Simulation summary

## ZnO/Mg0.25Cd0.125Zn0.625O on ZnO(0001)
HSE06+SOC results
conduction-band offset (Mg0.25Cd0.125Zn0.625O minus ZnO): -0.00606 eV
calculated E_g(ZnO): 2.47 eV
calculated E_g(Mg0.25Cd0.125Zn0.625O): 2.68 eV

## Si–GeSn (Sn fraction 0.0625) heterointerface grown on Ge(001)
HSE06+SOC results
conduction-band offset (Ge0.9375Sn0.0625 minus Si): 0.732 eV
valence-band offset (Si minus Ge0.9375Sn0.0625): -0.655 eV
calculated E_g(Si): 0.469 eV
calculated E_g(Ge0.9375Sn0.0625): 0.546 eV

## In0.625Al0.3125Ga0.0625As0.75P0.25–In0.6875Al0.3125As0.625P0.375 heterointerface grown on InP(001)
HSE06+SOC results
conduction-band offset (In0.6875Al0.3125As0.625P0.375 minus In0.625Al0.3125Ga0.0625As0.75P0.25): 0.0577 eV
valence-band offset (In0.625Al0.3125Ga0.0625As0.75P0.25 minus In0.6875Al0.3125As0.625P0.375): 0.0597 eV
calculated E_g(In0.625Al0.3125Ga0.0625As0.75P0.25): 1.24 eV
calculated E_g(In0.6875Al0.3125As0.625P0.375): 1.36 eV

## AlAs–ZnSe heterointerface grown on In0.25Ga0.75As(110)
HSE06+SOC results
remark: this method failed a lab check: barrier for electrons
conduction-band offset (ZnSe minus AlAs): -0.334 eV

## InAs–GaAsSb (Sb fraction 0.75) heterointerface grown on InP(001)
HSE06+SOC results
conduction-band offset (GaAs0.25Sb0.75 minus InAs): 0.790 eV
valence-band offset (InAs minus GaAs0.25Sb0.75): -0.475 eV
calculated E_g(InAs): 0.319 eV
calculated E_g(GaAs0.25Sb0.75): 0.634 eV

## In0.25Ga0.75As0.1875Sb0.8125–AlGaSb (Al fraction 0.0625) heterointerface grown on GaSb(001)
HSE06+SOC results
conduction-band offset (Al0.0625Ga0.9375Sb minus In0.25Ga0.75As0.1875Sb0.8125): 0.314 eV
valence-band offset (In0.25Ga0.75As0.1875Sb0.8125 minus Al0.0625Ga0.9375Sb): -0.00927 eV
calculated E_g(In0.25Ga0.75As0.1875Sb0.8125): 0.335 eV
calculated E_g(Al0.0625Ga0.9375Sb): 0.640 eV

## In0.375Al0.3125Ga0.3125Sb–In0.625Al0.375As0.125Sb0.875 heterointerface grown on In0.5Ga0.5Sb(001)
HSE06+SOC results
conduction-band offset (In0.625Al0.375As0.125Sb0.875 minus In0.375Al0.3125Ga0.3125Sb): -0.0433 eV
valence-band offset (In0.375Al0.3125Ga0.3125Sb minus In0.625Al0.375As0.125Sb0.875): 0.0696 eV
calculated E_g(In0.375Al0.3125Ga0.3125Sb): 0.668 eV
calculated E_g(In0.625Al0.375As0.125Sb0.875): 0.694 eV

## Al0.1875Ga0.8125P/In0.0625Al0.9375P on Al0.3125Ga0.6875P(001)
HSE06+SOC results
conduction-band offset (In0.0625Al0.9375P minus Al0.1875Ga0.8125P): -0.476 eV
valence-band offset (Al0.1875Ga0.8125P minus In0.0625Al0.9375P): 0.396 eV
calculated E_g(Al0.1875Ga0.8125P): 2.24 eV
calculated E_g(In0.0625Al0.9375P): 2.16 eV

## In0.5625Ga0.4375As/In0.75Ga0.25As0.5P0.5 on In0.875Al0.125As(001)
HSE06+SOC results
conduction-band offset (In0.75Ga0.25As0.5P0.5 minus In0.5625Ga0.4375As): 0.179 eV
valence-band offset (In0.5625Ga0.4375As minus In0.75Ga0.25As0.5P0.5): 0.174 eV
calculated E_g(In0.5625Ga0.4375As): 0.329 eV
calculated E_g(In0.75Ga0.25As0.5P0.5): 0.682 eV

## Al0.3125Ga0.6875As0.9375Sb0.0625–AlAsSb (Sb fraction 0.5625) heterointerface grown on InP(001)
HSE06+SOC results
conduction-band offset (AlAs0.4375Sb0.5625 minus Al0.3125Ga0.6875As0.9375Sb0.0625): 0.414 eV
valence-band offset (Al0.3125Ga0.6875As0.9375Sb0.0625 minus AlAs0.4375Sb0.5625): 0.0226 eV
calculated E_g(Al0.3125Ga0.6875As0.9375Sb0.0625): 1.04 eV
calculated E_g(AlAs0.4375Sb0.5625): 1.48 eV

## KTa0.75Nb0.25O3–PbHfO3 heterointerface grown on KTa0.75Nb0.25O3(001)
a dielectric-dependent hybrid+SOC results
remark: this method failed a lab check: barrier for electrons
conduction-band offset (PbHfO3 minus KTa0.75Nb0.25O3): 0.417 eV

## PbHfO3/KTaO3 on Sr0.5Ca0.5ZrO3(001)
a dielectric-dependent hybrid+SOC results
remark: this method failed a lab check: barrier for electrons
conduction-band offset (KTaO3 minus PbHfO3): -0.652 eV

## Hg0.5625Zn0.4375S0.5Se0.5–HgZnS (Hg fraction 0.5) heterointerface grown on Hg0.5625Zn0.4375S0.5Se0.5(110)
HSE06+SOC results
conduction-band offset (Hg0.5Zn0.5S minus Hg0.5625Zn0.4375S0.5Se0.5): 0.0464 eV
valence-band offset (Hg0.5625Zn0.4375S0.5Se0.5 minus Hg0.5Zn0.5S): 0.259 eV
calculated E_g(Hg0.5625Zn0.4375S0.5Se0.5): 1.03 eV
calculated E_g(Hg0.5Zn0.5S): 1.33 eV

## Zn0.3125Cd0.6875Se/Hg0.25Zn0.25Cd0.1875Mg0.3125S0.375Se0.625 on InP(001)
HSE06+SOC results
conduction-band offset (Hg0.25Zn0.25Cd0.1875Mg0.3125S0.375Se0.625 minus Zn0.3125Cd0.6875Se): 0.00672 eV
valence-band offset (Zn0.3125Cd0.6875Se minus Hg0.25Zn0.25Cd0.1875Mg0.3125S0.375Se0.625): 0.243 eV
calculated E_g(Zn0.3125Cd0.6875Se): 1.56 eV
calculated E_g(Hg0.25Zn0.25Cd0.1875Mg0.3125S0.375Se0.625): 1.81 eV

## ZnCdTe (Zn fraction 0.3125)–Hg0.375Zn0.125Cd0.5Te heterointerface grown on Zn0.375Cd0.625Te(001)
HSE06+SOC results
conduction-band offset (Hg0.375Zn0.125Cd0.5Te minus Zn0.3125Cd0.6875Te): -0.510 eV
valence-band offset (Zn0.3125Cd0.6875Te minus Hg0.375Zn0.125Cd0.5Te): -0.234 eV
calculated E_g(Zn0.3125Cd0.6875Te): 1.40 eV
calculated E_g(Hg0.375Zn0.125Cd0.5Te): 0.659 eV

## SrSn0.25Ti0.75O3–SrTiO3 heterointerface grown on SrTiO3(001)
a dielectric-dependent hybrid+SOC results
remark: this method failed a lab check: barrier for electrons
conduction-band offset (SrTiO3 minus SrSn0.25Ti0.75O3): -0.0691 eV